Computed values

Formula	Symmetry	Theory	n(0)	ion-clamped dielectric constant	Refractive index at 589 nm	V-number	Energy at which direct absorption first reaches 1 per micrometre [eV]	Theoretical optical absorption onset relative to E<sub>g</sub> [eV]
(H3O)SbF6	I213	r²SCAN+rVV10 shifted to the HSE06 gap	1.42	2.02	1.43	90	7.80	0.35